Crystal	Symmetry	Case	Functional	Average volume per atom [Å³ per atom]
MgZn4O5	R3m	at 10 GPa	MACE-MPA-0+D3(BJ) (machine-learned potential)	11.4